Simulation summary

formula, space group, system, theory, remark, work function [eV]
intermetallic LaYPd₂In₄ (010) surface, Amm2, 6.8 Å slab, r2SCAN+D3(BJ)-ATM, -, 3.84
Heusler VRu₂Ga (110) surface, -, 6.3 Å slab, r²SCAN, -, 4.68
ZrMo4, I4/m, "(100) surface, 7.2 Å film", GGA-PBEsol, -, 4.40
intermetallic TiIrAu (100) surface, C2/m, 17.4 Å slab, r2SCAN+SOC, -, 4.81
intermetallic Y₂Pd₂Al (100) surface, P4/mbm, 11.1 Å slab, r2SCAN+SOC, -, 3.08
Mg2InBi, Pmmn, "(100) surface, 10.6 Å film", LDA, "doubtful: the cells may differ in a second way, such as a distortion that only some of them made, so their differences needn't come from the stated change", 3.99
intermetallic RhPt₄ (0001) surface, R-3m, 11.2 Å slab, GGA-PBEsol, -, 5.70
HfV6Sn6, P6/mmm, "(10-11) surface, 12.4 Å film", HSE, -, 4.38